Within r²SCAN on r²SCAN+rVV10 geometries, a C atom (in C5CrO5; bonded to O and Cr; one of 5 alike) of the adsorbed product of the step Cr(CO)6 → Cr(CO)5* + CO on (0001) face of beta-Si₃N₄ bearing 6.0 NH₂ and 6.0 NH species per square nanometre (adsorbed at an areal density of 0.67/nm²) (remark: the product may have lower forms) is found to have a C Bader charge (ground state) of 0.89 e and a spread of initial-state C 1s binding-energy shifts over like sites (maximum minus minimum) of 0.44 eV. Within DFT-r2SCAN, the 10 O atoms (those within 4 Å of the defect) at interstitial H (charge -1; as H on metal; nearest metals In at 1.8 Å, In at 1.9 Å, Zn at 2.7 Å, Zn at 3.4 Å and In at 3.4 Å) in In-Ga-Zn oxide (amorphous, 5:1:3 metal atomic ratio) (remark: not checked against measurements; a learned potential made the glass; usually not the lowest form at this charge; includes a lasting rearrangement of the glass; without the cell's charged background, about 0.2 eV higher per unit of positive charge) is found to have an average initial-state O 1s core-level binding energy shift relative to the same atoms in the defect-free structure of -0.07 eV. Within DFT-HSE06, an arsenic vacancy neighboring magnesium at the gallium position (VAs–MgGa) in ZB GaAs (charge +1, spin 1/2, about C3v symmetry, nucleus: Mg with 3 As at 2.55 to 2.56 Å, part of the defect, 4.09 Å from the atom with the most spin) (remark: this charge is never the stable one; not fully relaxed; the isotropic part lacks core polarization) is found to have a magnesium-25 hyperfine interaction along the principal axis of weakest coupling of -3.80 MHz, a ²⁵Mg A-tensor eigenvalue ranked second by absolute value of -3.80 MHz and a largest-magnitude principal value of the ²⁵Mg hyperfine tensor of -7.52 MHz. Dissolved Ti in Ni2Al3 (space group P-3m1) (rich limits set by the pure elements or spontaneous vacancies, ignoring other compounds) was studied in DFT-r2SCAN (remark: this method missed its lab check; this route is in doubt), where its equilibrium activation energy for diffusion by the Ni vacancy mechanism, relative to its most stable site (Ni-rich limit) equals 6.67 eV, its activation energy for Al-vacancy-mediated diffusion at equilibrium under Ni-rich conditions, referenced to the most stable site equals 2.85 eV, its activation energy for Ni-vacancy-mediated diffusion at equilibrium under Al-rich conditions, referenced to the most stable site equals 2.41 eV and its equilibrium activation energy for diffusion by the Al vacancy mechanism, relative to its most stable site (Al-rich limit) equals 3.92 eV. Within transition-state theory on r²SCAN+rVV10, the etch step *Zr + *OH + HCl(g) → *Zr-Cl + H2O(g) (HCl turning OH into H2O; once the site has reacted with 1 HCl) on adsorbate-free monoclinic ZrO₂(001) (1.07 nm² supercell) (remark: not checked against measurements; a lower path may exist; the reference surface relaxed to a lower form; the surface is metastable, as it has a lower form) is found to have a base-10 logarithm of the reaction rate in s⁻¹ per unoccupied site, starting from the gaseous reactant at 1 Torr and 250 °C of 4.7, a base-10 logarithm of the reaction rate in s⁻¹ per unoccupied site, starting from the gaseous reactant at 1 Torr and 600 °C of 3.9, a base-10 logarithm of the first-order rate constant in s⁻¹ for reaction of the adsorbed reactant at 25 °C of 6.0, a base-10 logarithm of the first-order rate constant in s⁻¹ for reaction of the adsorbed reactant at 250 °C of 8.5 and a base-10 logarithm of the first-order rate constant in s⁻¹ for reaction of the adsorbed reactant at 600 °C of 9.8. Within transition-state theory on HSE06-D3(BJ)//r²SCAN+rVV10, the reaction In(CH3)2* → InCH3* + CH3* (decomposition of an adsorbed fragment; the group's CH3 moves to a surface Ge atom that is three or more bonds from its site, and its In atom bonds to a surface Ge atom that is two bonds from its site) at the two atoms of one dimer (Ge-In(CH3)2 and Ge-CH3) on clean Ge(001)-(2×1) apart from the reaction site (surface cell area 2.56 nm²) (remark: r2SCAN+rVV10 missed its lab check on barriers; the reference surface relaxed to a lower form) is found to have a lg(k/s⁻¹) at 300 °C of 6.7, a lg(k/s⁻¹) at 400 °C of 7.4 and a lg(k/s⁻¹) at 500 °C of 8.0. Within r²SCAN on HSE06 geometries, indium at the gallium position neighboring cadmium at the gallium position (InGa–CdGa) in alpha-GaN (charge +1, spin 1, about C1 symmetry, nucleus: N with 3 Ga at 1.93 to 1.95 Å and 1 Cd at 2.20 Å, 3.54 Å from the atom with the most spin) is found to have a ¹⁴N NQCC of 0.96 MHz and a site spin magnetisation (Voronoi-cell integration) of 0.256 electrons. Within HSE06-D3(BJ)//r²SCAN+rVV10, the etch reaction CaO(s) + 2 HCl(g) + pyridine(g) → CaCl2(py)(g) + H2O(g) (py = pyridine) of bulk solid phase of CaO (space group Fm-3m) (remark: only r2SCAN+rVV10 has a lab check's verdict) is found to have an energy change of the overall reaction per etched atom of -0.24 eV. Within HSE06 on r²SCAN+rVV10 geometries, polar orthorhombic (Pca21) Hf₀.₅Zr₀.₅O₂ with Y on 12.5% of the cation sites and F on 6.25% of the anion sites (zero stress, single Hf₁₄Zr₁₄Y₄O₆₀F₄ SQS cell, homogeneous polarization switching with polar and spacer layers interchanged) is found to have a computed electronic band gap (at the transition state) of 5.65 eV. Scandium at the silicon position neighboring boron at the silicon position (ScSi–BSi) in 4H-SiC (space group P6₃mc, #186) (4H polytype, charge -1, spin 1/2, on the hexagonal site of Si and the quasi-cubic site of Si, about Cs symmetry, nucleus: Si with 4 C at 1.87 to 1.89 Å, 4.53 Å from the atom with the most spin, mean of 2 alike) was studied in DD-PBE0 on HSE06 geometries (remark: the isotropic part lacks core polarization), where its ²⁹Si Fermi contact term equals -8.64 MHz and its axial component b of the ²⁹Si hyperfine tensor (A∥ = a + 2b) equals -2.10 MHz. Vacancy-mediated iridium diffusion in Ti₂AlN (titanium aluminum nitride) (space group P6₃/mmc, #194) (substitutional on the Al site, paired with V_Al) was studied in RPBE on r²SCAN geometries (remark: not checked against measurements), where its solute–vacancy binding enthalpy at 0 K (positive when the pair is bound) equals 0.03 eV. Within PBEsol on HSE06 geometries, zinc at the aluminum position neighboring magnesium at the aluminum position (ZnAl–MgAl) in w-AlN (charge -1, spin 1/2, about Cs symmetry, nucleus: Mg with 4 N at 2.00 to 2.07 Å, part of the defect, 2.05 Å from the atom with the most spin) (remark: the isotropic part lacks core polarization) is found to have a ²⁵Mg Fermi contact term a_iso of 2.75 MHz and a b(²⁵Mg) = (A∥ − a)/2 of -0.74 MHz. Within ωB97X-D3(BJ), the gas-phase protonolysis TS for SiF₂(OH)₂ + H₂O → SiF(OH)₃ + HF (on the singlet potential energy surface) is found to have a breaking Si–F bond length of 2.04 Å, a Mayer bond order for the Si-F bond being cleaved of 0.48, a breaking H–O bond length of 1.10 Å, a Mayer bond order for the H-O bond being cleaved of 0.63, an incipient Si–O bond distance of 1.79 Å and a MBO of the forming Si–O bond of 0.80. Within r²SCAN+rVV10, the reaction O(surface) + 2 HF(g) → 2 F(surface) + H2O(g) on initially bare α-MoO3(010), after replacing 3.1 O per nm² by 2 F each (1.29 nm² cell) (remark: not checked against measurements; the slab may be too thin) is found to have a ΔE_r averaged over the coverage interval starting at 1.5 nm⁻² and ending at this coverage of -0.58 eV. O* on Co/Si-terminated CoSi(100) with 3.4 CO* per nm² (1.17 nm² surface supercell) was studied in RPBE//rev-vdW-DF2 (remark: the same calculation in rev-vdW-DF2 missed its lab check on clean surfaces), where its formation energy w.r.t. H₂O(g) + H₂(g) equals -0.18 eV and its adsorption energy difference from the bare surface (positive if weaker) equals -0.14 eV. Within r²SCAN ΔSCF on r²SCAN+rVV10 geometries, an N atom (bonded to 2 C and Hf) of intact adsorbed HfCp(NMe2)3 on bare Ir(111) (coverage 0.98 per nm²) (remark: not checked against measurements; partly dissociated, with a bond stretched by over 18%; the hole is probably overscreened in this small cell; a charge-transfer final state, so the main line may lie higher) is found to have a core-level N 1s binding-energy shift (relative to N bonded to 2 C and Hf in gaseous HfCp(NMe2)3, a mean over 3 such atoms, after adding the adsorbate-free surface's work function) of 0.27 eV and a final-state (screening) part of the N 1s shift (relative to N bonded to 2 C and Hf in gaseous HfCp(NMe2)3, a mean over 3 such atoms, after adding the adsorbate-free surface's work function) of -1.57 eV.